DFT results

When Ru6Pt (C2/m) is calculated with BEEF-vdW, the electronic DOS in a window of about ±0.4 eV centered on the Fermi energy is 1.063 states/eV per atom.
We ran r²SCAN+rVV10 on Si_Te (3-fold site) in α-Sb2Te3 (8.33% Si doping) and found that its cell parameter a is 4.223 angstrom, its c is 30.48 angstrom, its average of the 3 shortest interatomic distances from the doping site is 2.722 angstrom and its ΔV_atom/V_atom is -4.765 %.
We ran DFT-r2SCAN on Mg_Ag (6-fold site) in Ag5La (#191) (sublattice concentration 1/30) and found that its cell parameter a is 5.619 angstrom, its c is 4.677 angstrom, its average of the 6 shortest interatomic distances from the doping site is 2.848 angstrom and its ΔV_atom/V_atom is 0.353 %.
We ran r²SCAN+rVV10 on the (11-20) face of CoF6Rh (#148) (9.9 Å thick film) and found that its electron affinity χ is 7.55 eV.
We ran r²SCAN+D3(BJ)-ATM on the (100) surface of SrMg2O3 (Immm) (10.0 Å film) and found that its surface energy σ is 1.65 J m⁻².
When the (110) face of Al5MgSc4 (#123) (4.5 Å thick film) is calculated with DFT-r2SCAN, the surface energy σ is 1.13 J m⁻².
We ran vdW-DF-cx on MgO6V2Zr (#146) and found that its maximum spin magnetic moment on a single atom is 1.832 Bohr magnetons.
We ran SevenNet-0 (machine-learned potential) on alpha-Br2Ga and found that its formation energy from the elements is -0.90 eV atom⁻¹.
We ran DFT-r2SCAN on neutral V_Ti (next to 4 C and 2 N) in CN4Ti5 (#139) (supercell of 50 atoms) and found that its average outward displacement of the defect's nearest neighbors is 0.055 angstrom and its maximum host-atom displacement is 0.106 angstrom.
We ran DFT-PBEsol on As substituting for Se (site 3 of 3) in a sheet of In4Se3S (1 in 12) and found that its energy of substitution is 1.88 eV.
When Fe3Co6Ni4Pd2 (Cm) is calculated with MACE-MPA-0 (machine-learned potential) (remark: doubtful), the mixing energy relative to FeCo2Ni2 and FeCo2Pd2 in the R3m structure is 6.552 meV per atom.
We ran DFT-PBEsol on the (100) surface of SrLa7 (Immm) (7.4 Å film) and found that its work function φ is 2.82 eV.
We ran DFT-PBEsol on the (0001) face of Al4Ir3 (#166) (20.2 Å thick film) and found that its surface energy σ is 1.74 J m⁻².
When neutral V_In (4-fold site) in AgBa2In3Sn4 (#115) (supercell of 30 atoms) is calculated with r²SCAN+SOC, the electronic DOS in a window of about ±0.4 eV centered on the Fermi energy is 0.332 states/eV per atom.
We ran HISS on Hg_Zn (next to 4 Hf, 4 Y and 3 Zn) in Hf3Y2Zn2 (#160) (sublattice concentration 1/8) and found that its electronic DOS in a window of about ±0.4 eV centered on the Fermi energy is 0.523 states/eV per atom.
When Pt4Sb6Sr (#15) is calculated with TPSS, the calculated energy gap is 0.00 eV.